| Crystal | Case | Method | Hirshfeld charge q(Mn) [e] | q_Hirshfeld(Cp) [e] | Hirshfeld charge per carbonyl ligand [e] | Partial charge carried by the NH₃ ligand in the Hirshfeld scheme [e] | Hirshfeld atomic spin population of manganese | Integrated spin density on the cyclopentadienyl moiety (Hirshfeld partitioning) |
|---|---|---|---|---|---|---|---|---|
| gaseous MnCp(CO)2(NH3)⁺ | doublet, cation of: amminedicarbonyl(cyclopentadienyl)manganese | ωB97X-D3(BJ) | 0.14 | 0.30 | 0.11 | 0.35 | 0.97 | 0.01 |